Calculated properties

Calculations on a neutral Zn vacancy in ZnO [P42/mnm] (under +3% of biaxial strain in the (001) plane, 32-atom cell) with PBEsol yield a mean radial shift ⟨Δr⟩ of the defect's first neighbours (negative if inward) of 0.269 Å and a largest atomic shift in the host crystal of 0.364 Å. Calculations on a neutral Pb-on-Hg antisite in PbHgSTe [R3m] (32-atom cell) with r2SCAN yield a mean radial shift ⟨Δr⟩ of the defect's first neighbours (negative if inward) of 0.120 Å and a largest atomic shift in the host crystal of 0.299 Å. Calculations on neutral Sn on the Hf site in HfSnS4 [P-3m1, no. 164] (24-atom cell) with r2SCAN+D3(BJ) yield a mean radial shift ⟨Δr⟩ of the defect's first neighbours (negative if inward) of 0.025 Å and a largest atomic shift in the host crystal of 0.026 Å. Calculations on a neutral Cl monovacancy (site 2 of 3) in Cs6Cl5Br [Cmmm, no. 65] (24-atom cell) with PBEsol yield a mean radial shift ⟨Δr⟩ of the defect's first neighbours (negative if inward) of 0.026 Å and a largest atomic shift in the host crystal of 0.031 Å. With PBEsol, we obtain for a neutral O vacancy (site 4 of 4) in BaSrTi2O6 [P4mm] (30-atom cell) a mean radial shift ⟨Δr⟩ of the defect's first neighbours (negative if inward) of 0.100 Å and a largest atomic shift in the host crystal of 0.175 Å. With r2SCAN, we obtain for a neutral Zn vacancy in B2 AuZn [Pm-3m] (32-atom cell) a mean radial shift ⟨Δr⟩ of the defect's first neighbours (negative if inward) of -0.044 Å and a largest atomic shift in the host crystal of 0.044 Å. With r2SCAN, we obtain for a neutral Ta monovacancy in C15 TaV2 [Fd-3m, no. 227] (24-atom cell) a mean radial shift ⟨Δr⟩ of the defect's first neighbours (negative if inward) of 0.051 Å and a largest atomic shift in the host crystal of 0.082 Å. Calculations on a neutral W monovacancy (site 1 of 3) in TaW3GeSi7 [Cm, no. 8] (36-atom cell) with PBE yield a mean radial shift ⟨Δr⟩ of the defect's first neighbours (negative if inward) of -0.072 Å and a largest atomic shift in the host crystal of 0.117 Å. Calculations on a neutral O monovacancy (site 3 of 5) in K2SbNbO6 [Pm, no. 6] (30-atom cell) with PBEsol yield a mean radial shift ⟨Δr⟩ of the defect's first neighbours (negative if inward) of 0.194 Å and a largest atomic shift in the host crystal of 0.272 Å. Calculations on a neutral Au-on-Ag antisite in AuAg [P-6m2] (36-atom cell) with PBE yield a mean radial shift ⟨Δr⟩ of the defect's first neighbours (negative if inward) of 0.003 Å and a largest atomic shift in the host crystal of 0.006 Å. Calculations on a neutral Se vacancy in 1T-PtSe2 [P-3m1] (under -2% of biaxial strain in the (0001) plane, 27-atom cell) with PBE+D3(BJ) yield a mean radial shift ⟨Δr⟩ of the defect's first neighbours (negative if inward) of -0.005 Å and a largest atomic shift in the host crystal of 0.086 Å. With PBEsol, we obtain for a neutral Ge monovacancy in Si2CGe [P3m1, no. 156] (under +2% of biaxial strain in the (0001) plane (on the ordered crystal's own axes), 36-atom cell) a mean radial shift ⟨Δr⟩ of the defect's first neighbours (negative if inward) of 0.237 Å and a largest atomic shift in the host crystal of 0.454 Å. With PBE, we obtain for a neutral Sn-on-Hf antisite (site 3 of 3) in Hf4SnGeSi2O16 [P-4m2] (24-atom cell) a mean radial shift ⟨Δr⟩ of the defect's first neighbours (negative if inward) of 0.021 Å and a largest atomic shift in the host crystal of 0.051 Å. Calculations on a neutral Al monovacancy in C15 CaAl2 [Fd-3m, no. 227] (24-atom cell) with PBEsol yield a mean radial shift ⟨Δr⟩ of the defect's first neighbours (negative if inward) of 0.023 Å and a largest atomic shift in the host crystal of 0.052 Å. Calculations on a neutral Sb monovacancy in CuAu-ordered GaAs0.5Sb0.5 (32-atom cell) with r2SCAN yield a mean radial shift ⟨Δr⟩ of the defect's first neighbours (negative if inward) of -0.478 Å and a largest atomic shift in the host crystal of 0.693 Å. Calculations on neutral In on the Sr site (6-fold site) in Sr11In3Al4 [Fm-3m, no. 225] (36-atom cell) with PBEsol yield a mean radial shift ⟨Δr⟩ of the defect's first neighbours (negative if inward) of -0.078 Å and a largest atomic shift in the host crystal of 0.486 Å. Calculations on a neutral Al-on-Ga antisite in ScGaAl2O6 [R3] (40-atom cell) with PBEsol yield a mean radial shift ⟨Δr⟩ of the defect's first neighbours (negative if inward) of -0.052 Å and a largest atomic shift in the host crystal of 0.065 Å. Calculations on a neutral S monovacancy (next to 3 Mo) in ordered W0.5Mo0.5Se0.5S0.5Te [P3m1, no. 156] (36-atom cell) with rev-vdW-DF2 yield a mean radial shift ⟨Δr⟩ of the defect's first neighbours (negative if inward) of 0.235 Å and a largest atomic shift in the host crystal of 0.382 Å. With PBE, we obtain for neutral Sb on the Mg site in SrMg2Sb2 [P-3m1, no. 164] (30-atom cell) a mean radial shift ⟨Δr⟩ of the defect's first neighbours (negative if inward) of 0.185 Å and a largest atomic shift in the host crystal of 0.206 Å. With r2SCAN, we obtain for a neutral O monovacancy (next to 2 Zr) in potassium zirconate [Pnma, no. 62] (24-atom cell) a mean radial shift ⟨Δr⟩ of the defect's first neighbours (negative if inward) of 0.068 Å and a largest atomic shift in the host crystal of 0.104 Å. Calculations on a neutral O vacancy (site 3 of 3) in GeSi3O8 [C2/m] (36-atom cell) with PBEsol yield a mean radial shift ⟨Δr⟩ of the defect's first neighbours (negative if inward) of -0.139 Å and a largest atomic shift in the host crystal of 0.619 Å. Calculations on a neutral Pt-on-Fe antisite in FeCoPtNi [P4/mmm] (32-atom cell) with PBE yield a mean radial shift ⟨Δr⟩ of the defect's first neighbours (negative if inward) of 0.038 Å and a largest atomic shift in the host crystal of 0.077 Å. With PBEsol, we obtain for a neutral Ge monovacancy (next to 2 Si and 2 Sn) in ordered Sn0.125Si0.375Ge0.5 [I212121, no. 24] (32-atom cell) a mean radial shift ⟨Δr⟩ of the defect's first neighbours (negative if inward) of -0.406 Å and a largest atomic shift in the host crystal of 0.624 Å. With PBE, we obtain for a neutral Zn monovacancy (site 1 of 8) in zinc sulfide [P3m1, no. 156] (48-atom cell) a mean radial shift ⟨Δr⟩ of the defect's first neighbours (negative if inward) of -0.037 Å and a largest atomic shift in the host crystal of 0.082 Å. Calculations on a neutral W monovacancy (6-fold site) in Hf2ZrW3N6 [P-6, no. 174] (36-atom cell) with PBEsol yield a mean radial shift ⟨Δr⟩ of the defect's first neighbours (negative if inward) of 0.132 Å and a largest atomic shift in the host crystal of 0.149 Å. With PBE+D3(BJ), we obtain for a neutral Zn monovacancy in 3R-zinc indium sulfide (28-atom cell) a mean radial shift ⟨Δr⟩ of the defect's first neighbours (negative if inward) of 0.139 Å and a largest atomic shift in the host crystal of 0.214 Å. Calculations on neutral Ag on the As site (4-fold site) in CeAgZnAs2 [P3m1, no. 156] (30-atom cell) with PBE yield a mean radial shift ⟨Δr⟩ of the defect's first neighbours (negative if inward) of 0.023 Å and a largest atomic shift in the host crystal of 0.156 Å. Calculations on a neutral Zn monovacancy in ordered Mg0.5Zn0.5O [P3m1, no. 156] (36-atom cell) with PBEsol yield a mean radial shift ⟨Δr⟩ of the defect's first neighbours (negative if inward) of 0.282 Å and a largest atomic shift in the host crystal of 0.627 Å. Calculations on a neutral Mo monovacancy (next to 6 S) in WMo2S4Se2 [P3m1, no. 156] (36-atom cell) with rev-vdW-DF2 yield a mean radial shift ⟨Δr⟩ of the defect's first neighbours (negative if inward) of 0.009 Å and a largest atomic shift in the host crystal of 0.055 Å. Calculations on a neutral Sn monovacancy (site 2 of 2) in AuCu2Sn [Amm2, no. 38] (32-atom cell) with PBE yield a mean radial shift ⟨Δr⟩ of the defect's first neighbours (negative if inward) of -0.261 Å and a largest atomic shift in the host crystal of 1.610 Å. Calculations on a neutral O vacancy (6-fold site) in SrTiO3 [P63/mmc] (30-atom cell) with PBEsol yield a mean radial shift ⟨Δr⟩ of the defect's first neighbours (negative if inward) of 0.100 Å and a largest atomic shift in the host crystal of 0.353 Å. Calculations on a neutral As vacancy (site 1 of 3) in Ga3Al2As5 [Cm] (30-atom cell) with PBE yield a mean radial shift ⟨Δr⟩ of the defect's first neighbours (negative if inward) of -0.222 Å and a largest atomic shift in the host crystal of 0.509 Å.